DFT results

| formula | symmetry | observed | method | result |
|---|---|---|---|---|
| Cu₂Y₂Sr₂SeSTe₄ | Amm2 | - | B3LYP | strong optical absorption onset E_onset at 10 μm⁻¹ 3.353 eV; reflectance at 589 nm 24.09 %; n(589 nm) 2.928; extinction coefficient at 589 nm 0.003; n(193 nm) 2.312; extinction coefficient at 193 nm 1.940 |
| La2SSe2 | Cmcm | - | PBEsol | strong optical absorption onset E_onset at 10 μm⁻¹ 2.479 eV; reflectance at 589 nm 30.27 %; n(589 nm) 3.408; extinction coefficient at 589 nm 0.349; n(193 nm) 1.802; extinction coefficient at 193 nm 2.071 |
| β-TeO₃ | - | - | SCAN+rVV10 | strong optical absorption onset E_onset at 10 μm⁻¹ 3.014 eV; reflectance at 589 nm 16.32 %; n(589 nm) 2.356; extinction coefficient at 589 nm 0.019; n(193 nm) 1.759; extinction coefficient at 193 nm 0.574 |
| Sn₂CdMgPb₂Se₆ | C2 | - | r2SCAN | strong optical absorption onset E_onset at 10 μm⁻¹ 1.509 eV; reflectance at 589 nm 45.60 %; n(589 nm) 4.753; extinction coefficient at 589 nm 1.361; n(193 nm) 1.395; extinction coefficient at 193 nm 1.695 |
| AgLaSe₂O₈ | P3̄m1 | - | r2SCAN | strong optical absorption onset E_onset at 10 μm⁻¹ 4.375 eV; reflectance at 589 nm 9.474 %; n(589 nm) 1.889; extinction coefficient at 589 nm 0.000; n(193 nm) 2.018; extinction coefficient at 193 nm 0.571 |
| CrInScO₆ | Fmm2 | - | GW (G0W0 from r2SCAN) | strong optical absorption onset E_onset at 10 μm⁻¹ 4.335 eV; reflectance at 589 nm 14.69 %; n(589 nm) 2.243; extinction coefficient at 589 nm 0.000; n(193 nm) 2.154; extinction coefficient at 193 nm 1.284 |
| Ga₂MgGeN₄ | Amm2 | - | mTASK | strong optical absorption onset E_onset at 10 μm⁻¹ 4.280 eV; reflectance at 589 nm 14.67 %; n(589 nm) 2.238; extinction coefficient at 589 nm 0.082; n(193 nm) 2.491; extinction coefficient at 193 nm 0.430 |
| Mg4ZnSTe2Se2 | P1 | - | r2SCAN-L | strong optical absorption onset E_onset at 10 μm⁻¹ 3.618 eV; reflectance at 589 nm 18.18 %; n(589 nm) 2.487; extinction coefficient at 589 nm 0.000; n(193 nm) 2.092; extinction coefficient at 193 nm 1.920 |
| Ga₂Al₂TeSeS₂ | Cm | - | r2SCAN+rVV10 | strong optical absorption onset E_onset at 10 μm⁻¹ 2.937 eV; reflectance at 589 nm 24.20 %; n(589 nm) 2.935; extinction coefficient at 589 nm 0.045; n(193 nm) 1.930; extinction coefficient at 193 nm 2.493 |
| MgP₄ | P2₁/c | - | evGW0@r2SCAN | strong optical absorption onset E_onset at 10 μm⁻¹ 2.965 eV; reflectance at 589 nm 28.41 %; n(589 nm) 3.281; extinction coefficient at 589 nm 0.070; n(193 nm) 2.668; extinction coefficient at 193 nm 2.414 |
| AuRb₅O₂Te | P4/mmm | - | PBEsol | strong optical absorption onset E_onset at 10 μm⁻¹ 2.770 eV; reflectance at 589 nm 14.01 %; n(589 nm) 2.195; extinction coefficient at 589 nm 0.056; n(193 nm) 1.197; extinction coefficient at 193 nm 1.181 |
| Na₃PS₄ | Pmn2₁ | - | r2SCAN | strong optical absorption onset E_onset at 10 μm⁻¹ 4.400 eV; reflectance at 589 nm 10.98 %; n(589 nm) 1.991; extinction coefficient at 589 nm 0.000; extinction coefficient at 193 nm 1.063 |
| pyrochlore Sc₂Ge₂O₇ | - | Sc2Ge2O7 (C2/m): refractive index = 1.847 | r2SCAN | strong optical absorption onset E_onset at 10 μm⁻¹ 5.170 eV; reflectance at 589 nm 12.98 %; n(589 nm) 2.126; extinction coefficient at 589 nm 0.000; n(193 nm) 2.406; extinction coefficient at 193 nm 1.097 |
| Cd₂Zn₃MgS₄Se₂ | P1 | - | PBEsol | strong optical absorption onset E_onset at 10 μm⁻¹ 3.237 eV; reflectance at 589 nm 22.15 %; n(589 nm) 2.750; extinction coefficient at 589 nm 0.258; n(193 nm) 2.339; extinction coefficient at 193 nm 1.925 |
| Sn₂Ca₆NF | Fm3̄m | - | BEEF-vdW | strong optical absorption onset E_onset at 10 μm⁻¹ 0.974 eV; reflectance at 589 nm 40.99 %; n(589 nm) 3.512; extinction coefficient at 589 nm 1.856; n(193 nm) 0.909; extinction coefficient at 193 nm 1.410 |
| TlLaInCuCl6 | R3 | - | HSE06 | strong optical absorption onset E_onset at 10 μm⁻¹ 3.723 eV; reflectance at 589 nm 13.04 %; n(589 nm) 2.131; extinction coefficient at 589 nm 0.000; n(193 nm) 2.561; extinction coefficient at 193 nm 0.731 |